Computed values

ScMgCo4B4 (P21/m), elements: metals | DFT-r2SCAN | E_form of the lowest-energy stoichiometric antisite pair: 0.00 eV
Sn7Mn5 (I4mm) | DFT-r2SCAN (remark: another defect is cheaper) | E_form of the lowest-energy stoichiometric antisite pair: 1.19 eV
BiPtY (F-43m) | r2SCAN+rVV10 (remark: another defect is cheaper) | E_form of the lowest-energy stoichiometric antisite pair: 4.49 eV
TmTlTe2 (R-3m) | r2SCAN+rVV10 | E_form of the lowest-energy stoichiometric antisite pair: 2.20 eV
BiRhNa (Pnma), elements: metals | DFT-r2SCAN | E_form of the lowest-energy stoichiometric antisite pair: 1.91 eV
Ti7ZrBa8O24 (I4mm) | DFT-r2SCAN | E_form of the lowest-energy stoichiometric antisite pair: 0.00 eV
AlCo4Ge3 (R3) | DFT-r2SCAN | E_form of the lowest-energy stoichiometric antisite pair: 0.05 eV
Nb3GeN (Cmcm) | DFT-r2SCAN | E_form of the lowest-energy stoichiometric antisite pair: 4.76 eV
Ca3Ir2Ga2 (Pbcm) | DFT-r2SCAN | E_form of the lowest-energy stoichiometric antisite pair: 0.74 eV
Pt8Ga (I4/mmm) | DFT-r2SCAN | E_form of the lowest-energy stoichiometric antisite pair: 0.15 eV
Mn2Nb (P63/mmc) | DFT-r2SCAN | E_form of the lowest-energy stoichiometric antisite pair: 0.93 eV
BiAs (R3m) | DFT-r2SCAN | E_form of the lowest-energy stoichiometric antisite pair: 0.59 eV